First-principles data

Q: What does r²SCAN on r²SCAN+rVV10 geometries give for a Cl atom (in ClMo; bonded to Mo) of reacted MoCl5 (split into ClMo (on Mo) and 4 × Cl (on Mo)) on bare Mo(110) surface (coverage 0.89 per nm²) (remark: other products may be lower; a charge-transfer final state, so the main line may lie higher)?
A: The Bader charge of Cl with the core hole (hole charge included) is 0.01 e and the increase in the adsorbate's Bader electron population with the core hole (an overestimate of the charge transfer) is 0.89.